DFT results

Crystal & Symmetry & Method & Elastic constant C33 [GPa] & Elastic constant C44 [GPa] & Drude plasma energy (mean over directions) [eV] & Drude plasma energy (in the basal plane) [eV] & Drude plasma energy (along c) [eV] & Resistivity times mean free path, ρλ (mean over directions) [10⁻¹⁶ Ω m²] \\
\hline
Hf-Zr-Al compound HfZrAl & P6_3/mmc & PBEsol & 201.4 & 63.55 & 4.015 & 3.604 & 4.732 & 11.43 \\